Calculated properties

optB88-vdW//rev-vdW-DF2 gives the reaction HCOOH* → HCO* + OH* on Ru(10-15) precovered with 1.2 dmbd per nm² (1.69 nm² cell, dmbd: 2,3-dimethylbutadiene) (remark: the same calculation in rev-vdW-DF2 missed its lab check on clean surfaces' barriers; an adsorbed state may be short-lived) a barrier height from the adsorbed reactant to the transition state of 0.35 eV.
r²SCAN+rVV10//rev-vdW-DF2 gives Ir(hfac)(CO)₂(ads) → Ir(hfac)(CO)(ads) + CO(ads) on Ir(111) bearing 5.0 O atoms per square nanometre (1.61 nm² cell, hfac: hexafluoroacetylacetonate) (remark: the same calculation in rev-vdW-DF2 missed its lab check on clean surfaces' barriers) a barrier height from the adsorbed reactant to the transition state of 0.49 eV, a transition-state energy relative to the gas-phase reactant of -2.58 eV and a ΔE_TS relative to the clean surface (gas-phase reference for both) of 0.76 eV.
RPBE//rev-vdW-DF2 predicts that the dissociation of adsorbed SiHCl₃ into adsorbed SiCl₃ and H on Br-covered, Si-terminated tetragonal MoSi₂(112) (6.5 Br nm⁻²) (1.24 nm² surface supercell) (remark: the surface itself rearranges; the layer rearranges into a lower form than its reference; the layer has a lower arrangement that the search missed; counts from the reactant's rearranged layer; the top may be too high, as its layer is in a higher form than the reactant's; the reactant is unbound in this method, so this means little) has a barrier height from the adsorbed reactant to the transition state of 2.67 eV.
optB88-vdW//rev-vdW-DF2 predicts that C₂H₄* dissociation to 2 CH₂* on the Al termination of NiAl(100) (remark: the same calculation in rev-vdW-DF2 missed its lab check) has a barrier height from the adsorbed reactant to the transition state of 1.59 eV and a transition-state energy relative to the gas-phase reactant of -0.26 eV.
r²SCAN+rVV10//rev-vdW-DF2 gives the reaction Co(tmeda)Cl2* → Co(CH3N(CH2)CH2CH2N(CH3)CH3)Cl2* + H* on Co/Si-terminated CoSi(100) precovered with 10.2 H per nm² (1.56 nm² cell, tmeda: tetramethylethylenediamine) (remark: the same calculation in rev-vdW-DF2 missed its lab check on clean surfaces' barriers; the slab's lower magnetic state isn't used) a barrier height from the adsorbed reactant to the transition state of 1.79 eV and a transition-state energy relative to the gas-phase reactant of 0.99 eV.
r²SCAN+rVV10//rev-vdW-DF2 predicts that the reaction CH3CH2OH* → CH3CHOH* + H* on Mo(110) precovered with 2.3 (Cp) per nm² (1.75 nm² cell) (remark: the same calculation in rev-vdW-DF2 missed its lab check on clean surfaces' barriers) has a barrier height from the adsorbed reactant to the transition state of 0.82 eV and a reverse barrier referenced to the products adsorbed separately of 1.38 eV.
RPBE//rev-vdW-DF2 predicts that the reaction Hf(cyclo[CCHCHCHCH])(NH)* → Hf(cyclo[CCHCHCHCH])* + NH* on Hf/N-terminated HfN(100) has a barrier height from the adsorbed reactant to the transition state of 2.33 eV.
optB88-vdW//rev-vdW-DF2 gives the reaction Co(CH3CH(CH2)NC(CH3)NCH(CH3)CH3)(iPr-amd)* → Co(iPr-amd)* + CH3CH(CH2)NC(CH3)NCH(CH3)CH3* on Co(0001) (iPr-amd: N,N'-diisopropylacetamidinate) (remark: the same calculation in rev-vdW-DF2 missed its lab check; the barrier may be far too high, as the path may not begin at the reactant's lowest pose) a barrier height from the adsorbed reactant to the transition state of 0.51 eV.
rev-vdW-DF2 predicts that the reaction CH3CH2CCHCCHCH* → CH3CHCCHCCHCH* + H* on Co/Si-terminated CoSi2(110) (remark: this method missed its lab check) has a barrier height from the adsorbed reactant to the transition state of 0.45 eV.
optB88-vdW//rev-vdW-DF2 predicts that the reaction Al(CH3)3* → Al(CH3)2* + CH3* on Al-terminated RuAl(100) precovered with 2.5 (EtCp) per nm² (1.61 nm² surface supercell) (remark: the same calculation in rev-vdW-DF2 missed its lab check on clean surfaces' barriers; the barrier may be far too high, as the path may not begin at the reactant's lowest pose; the saddle has no imaginary mode on a rigid slab; the layer rearranges into a higher form than its reference, and a lower one may exist; the search may have missed a lower arrangement of the layer) has a barrier height from the adsorbed reactant to the transition state of 0.94 eV.
optB88-vdW//rev-vdW-DF2 gives the reaction Ni(EtCp)2* → Ni(EtCp)* + (EtCp)* on Ni(111) (remark: the same calculation in rev-vdW-DF2 missed its lab check; only an estimate, as no saddle converged) a barrier height from the adsorbed reactant to the transition state of 0.60 eV and a transition-state energy relative to the gas-phase reactant of -1.41 eV.
r²SCAN+rVV10//rev-vdW-DF2 predicts that the reaction Al(dmap)I2* → AlI2* + dmap* on Al-terminated Ni2Al3(10-11) (dmap: 1-dimethylamino-2-propoxide) (remark: the same calculation in rev-vdW-DF2 missed its lab check; the barrier may be far too high, as the path may not begin at the reactant's lowest pose; DFT didn't follow the whole path; further bonds break past the saddle) has a barrier height from the adsorbed reactant to the transition state of 0.90 eV and a transition-state energy relative to the gas-phase reactant of -1.20 eV.
r²SCAN+rVV10//rev-vdW-DF2 gives the reaction Cu(hfac)(cod)* → Cu(cod)* + hfac* on Al-terminated θ-CuAl2(001) precovered with 15.9 Al per nm² (1.83 nm² cell, cod: 1,5-cyclooctadiene, hfac: hexafluoroacetylacetonate) (remark: the same calculation in rev-vdW-DF2 missed its lab check on clean surfaces' barriers; the surface itself rearranges; the saddle has no imaginary mode on a rigid slab) a barrier height from the adsorbed reactant to the transition state of 0.16 eV.
optB88-vdW//rev-vdW-DF2 gives decomposition of adsorbed CHCCCHCHC to adsorbed CCHCHC and adsorbed CHC on Rh(211) with 5.6 preadsorbed O atoms per nm² (1.07 nm² surface supercell) (remark: the same calculation in rev-vdW-DF2 missed its lab check on clean surfaces' barriers; the layer rearranges into a higher form than its reference, and a lower one may exist; the search may have missed a lower arrangement of the layer) a barrier height from the adsorbed reactant to the transition state of 1.10 eV, a reverse barrier referenced to the products adsorbed separately of 1.53 eV and a ΔE_TS relative to the clean surface (gas-phase reference for both) of 1.13 eV.
RPBE//rev-vdW-DF2 gives the reaction AlH3Cl* → AlH2Cl* + H* on Al/Cu-terminated η2-CuAl(001) (axes b < c < a) a barrier height from the adsorbed reactant to the transition state of 0.63 eV.
r²SCAN+rVV10//rev-vdW-DF2 predicts that the dissociation of adsorbed Ni(CH₂CHCH₂)₂ into adsorbed Ni(CH₂CHCH₂)(CH₂CHCH) and H on CH₂CHCH₂-precovered Ni/Si-terminated NiSi(111) (1.7 CH₂CHCH₂/nm²) (1.16 nm² surface supercell) (remark: the same calculation in rev-vdW-DF2 missed its lab check on clean surfaces' barriers; the layer rearranges into a higher form than its reference, and a lower one may exist) has a barrier height from the adsorbed reactant to the transition state of 0.79 eV and a transition-state energy relative to the gas-phase reactant of -1.58 eV.
r²SCAN+rVV10//rev-vdW-DF2 predicts that the dissociation of adsorbed Rh(CH₂CHCH₂)(CO)₂ into adsorbed Rh(CH₂CHCH)(CO)₂ and H on CH₃-precovered Al/Rh-terminated RhAl(110) (5.9 CH₃/nm²) (1.01 nm² surface supercell) (remark: the same calculation in rev-vdW-DF2 missed its lab check on clean surfaces' barriers; the barrier may be too high, as the path starts above the reactants' lowest state; the layer rearranges into a higher form than its reference, and a lower one may exist) has a barrier height from the adsorbed reactant to the transition state of 2.06 eV, a transition-state energy relative to the gas-phase reactant of -0.62 eV and a ΔE_TS relative to the clean surface (gas-phase reference for both) of 1.61 eV.
r²SCAN+rVV10//rev-vdW-DF2 predicts that the RuCl₂(CO)₃* → RuCl₂(CO)₂* + CO* step on a mixed Ru/Si-terminated CsCl-type RuSi(110) slab carrying 14.4 extra Si atoms per nm² (0.97 nm² surface supercell) (remark: the same calculation in rev-vdW-DF2 missed its lab check on clean surfaces' barriers; the surface itself rearranges; the barrier may be too high, as the path starts above the reactants' lowest state; only an estimate, as no saddle converged) has a barrier height from the adsorbed reactant to the transition state of 0.76 eV.
RPBE//rev-vdW-DF2 gives the elementary step W(CH₃)₆* → W(CH₃)₅* + CH₃* on the Si-terminated tetragonal WSi₂(112) slab bearing 3.2 N(CH₃)₂ species per nm² (1.24 nm² surface supercell) (remark: the reactant is unbound in this method, so this means little) a barrier height from the adsorbed reactant to the transition state of 0.67 eV.
RPBE//rev-vdW-DF2 gives the reaction Pt(CH3)3(Cp)* → Pt(CH2)(CH3)2(Cp)* + H* on Si-terminated PtSi(011) (axes b < a < c) precovered with 3.8 N(CH3)2 per nm² (1.58 nm² cell) (remark: the reactant is unbound in this method, so this means little) a barrier height from the adsorbed reactant to the transition state of 2.14 eV.
optB88-vdW//rev-vdW-DF2 predicts that the reaction TiCpCl3* → TiCl3* + (Cp)* on Al-terminated Al3Ti(110) precovered with 17.1 Al per nm² (1.4 nm² cell) (remark: the same calculation in rev-vdW-DF2 missed its lab check on clean surfaces' barriers; the barrier may be too high, as the path starts above the reactants' lowest state; DFT didn't follow the whole path) has a barrier height from the adsorbed reactant to the transition state of 1.32 eV and a transition-state energy relative to the gas-phase reactant of 0.41 eV.
RPBE//rev-vdW-DF2 predicts that the reaction Ti(CH2)(CH3)Cp2* → Ti(CH3)Cp2* + CH2* on Si-terminated C49-TiSi2(021) (axes a < c < b) has a barrier height from the adsorbed reactant to the transition state of 0.79 eV.
rev-vdW-DF2 predicts that the reaction SiI2N(CH3)2* → SiIN(CH3)2* + I* on Sc/Si-terminated ScSi(010) (axes c < a < b) (remark: this method missed its lab check; the saddle is mainly another motion than the bond's breaking; a reactant or product has no intact minimum) has a barrier height from the adsorbed reactant to the transition state of 0.05 eV.
r²SCAN+rVV10//rev-vdW-DF2 gives the reaction Hf(cyclo[CCHCHCHCH])Cl3* → HfCl3* + cyclo[CCHCHCHCH]* on Si-terminated HfSi(210) (axes b < c < a) (remark: the same calculation in rev-vdW-DF2 missed its lab check; an adsorbate's ring lies on the surface, and has nearly left its metal; the saddle has no imaginary mode on a rigid slab) a barrier height from the adsorbed reactant to the transition state of 0.34 eV.